Computed values

With rev-vdW-DF2, we obtain for the band of the O-H stretch of weakly hydrogen-bonded OH bonded to Si (the higher in wavenumber of 2 such; one mode per cell) at the reacting site after the step O-Hf(C5H5)(OH)2* + H2O → O-Hf(OH)3* + CpH (earlier: HfCp(NMe2)3 binds at O-H and loses NMe2 as HNMe2, then H2O replaces the grafted group's NMe2 with OH, releasing HNMe2 (twice)) on alpha-cristobalite SiO₂ (101) surface carrying 4.9 × 10¹⁴ single silanols/cm² (lateral cell size 1.6 nm²) (remark: the product may have lower forms) an average length of the stretching bonds of 0.976 Å.
With PBEsol on HSE06 geometries, we obtain for the Y_Hf–V_O complex in zircon-type hafnium orthosilicate (charge 0, spin 1/2, about Cs symmetry, nucleus: O with 1 Si at 1.62 Å and 2 Hf at 2.13 to 2.29 Å, 1.62 Å from the atom with the most spin, mean of 2 alike) (remark: this charge is never the stable one) an isotropic ¹⁷O HFCC of -27.9 MHz, a ¹⁷O anisotropic hfi parameter (A∥ − a)/2 of -9.49 MHz, an electric quadrupole interaction constant eQV_zz/h of O-17 of -2.82 MHz and a spin density integrated over the atom's Voronoi cell of 0.058 electrons.
Calculations on iodine loss from adsorbed SiFI₂ (SiFI₂* → SiFI* + I*) on the Si/Ti-terminated C54-TiSi₂(131) slab with bulk axes a < b < c with r2SCAN+rVV10//rev-vdW-DF2 (remark: the same calculation in rev-vdW-DF2 missed its lab check) yield an E_a from the adsorbed reactant of 0.07 eV.
Calculations on a shorted capacitor of wurtzite Al0.67Sc0.33N (0001) between Mo(110) electrodes (8 cation planes thick, ordered alloy with zigzag chains of the rarer cation, bcc Mo strained to fit the film, abrupt single-domain model, with Al in place of the metal of the electrode's first plane at its top interface, polarized toward the top interface) with TASK on r2SCAN+rVV10 geometries (remark: not checked against measurements; an electrode reconstructed) yield a ΔΦ_B,n,top relative to the unmodified interface of -0.01 eV.
Calculations on H₂* → 2 H* on aluminum/nickel-terminated NiAl(110) precovered with 14.9 hydrogen atoms per square nanometre (simulation cell of 0.94 nm² in the surface plane) with harmonic transition-state theory on r2SCAN+rVV10//rev-vdW-DF2 (remark: the same calculation in rev-vdW-DF2 missed its lab check on clean surfaces' barriers; DFT didn't follow the whole path) yield a log10 k_fwd (s⁻¹) at 200 °C of 6.3, a log10 k_fwd (s⁻¹) at 300 °C of 6.9, a log10 k_fwd (s⁻¹) at 400 °C of 7.4 and a log10 of the probability of reaction per impinging gas molecule at 300 °C, provided the layer does not block it of -3.9.
With r2SCAN+rVV10, we obtain for the etch step (*Ge)GeF3 → *GeF + GeF2(g) (GeF2 leaving; once the site has reacted with 2 HF) on H/Ge(100)-(2×1) with H-Ge-Ge-H dimers (periodic slab with a lateral area of 1.28 nm²) (remark: may include the relief of strain in an etched pit) a newly formed Ge–F bond distance in the product state of 1.78 Å.
With LAK on r2SCAN geometries, we obtain for an O atom (bonded to 2 Ga and 1 Zn; to 1 In, 2 Ga and 1 Zn without the defect; 1.63 Å from the defect) at an O vacancy (charge +2; the missing O was bonded to 2 Ga and 1 Zn; nearest metals Ga at 1.8 Å, Zn at 1.9 Å, Ga at 2.7 Å, Ga at 2.7 Å and Ga at 3.4 Å) in a-InGaZnO (In:Ga:Zn = 2:1:1) (remark: such values missed their lab check; a learned potential made the glass) a ¹⁷O NMR quadrupolar coupling parameter C_Q of 4.57 MHz.
With r2SCAN+rVV10//rev-vdW-DF2, we obtain for Ru(CH₃CH(CH₂)CH₃)F₄ adsorbed on a (110)-oriented RuAl substrate with a mixed Al/Ru terminating layer (remark: the same calculation in rev-vdW-DF2 missed its lab check; some starts fell apart, so it may be short-lived; the slab's lower magnetic state isn't used) a ΔE_f [Ru(s), CH₄(g), HF(g), H₂(g) reference] of 0.95 eV.
With harmonic transition-state theory on RPBE//rev-vdW-DF2, we obtain for HCOOH* → HCOO* + H* on Cp-precovered Ir(211) (1.6 Cp/nm²) (simulation cell of 1.82 nm² in the surface plane) a log10 k_fwd (s⁻¹) at 200 °C of 13.0, a log10 k_fwd (s⁻¹) at 300 °C of 13.1, a log10 k_fwd (s⁻¹) at 400 °C of 13.1 and a log10 of the reverse reaction rate per site in s⁻¹ at unit coverages and 300 °C of 2.2.
Calculations on the aqueous oxidation of the Si-Ge bond of SiH(OH)2-GeH3 (a cluster model of SiGe) by H2SO5 (3 further explicit waters, etchant at 1 mol/L, its parts already together, multistep oxidation) with LC-ωPBE-D3(BJ)/SMD//B3LYP-D4 (remark: this method missed its lab check; in ωB97M-V/SMD it lies below a neighboring minimum, so is no barrier from that side) yield a Gibbs free energy change from the isolated reactants to the second transition state (hydrogen transfer) at 25 °C of 39.6 kJ mol⁻¹.
Calculations on a single Ag adatom on Ti(0001) under 3% of biaxial tension with r2SCAN+rVV10 (remark: this method missed its lab check on metal adatoms) yield an E_ads (vs. isolated atom, negative = bound) of -2.997 eV.
With rev-vdW-DF2, we obtain for the reaction Si(CH3)(N(C(CH3)(NCH(CH3)2))(CH(CH3)2))* → SiN(C(CH3)(NCH(CH3)2))(CH(CH3)2)* + CH3* on Co(0001) (remark: this method missed its lab check) an E_a from the adsorbed reactant of 1.60 eV.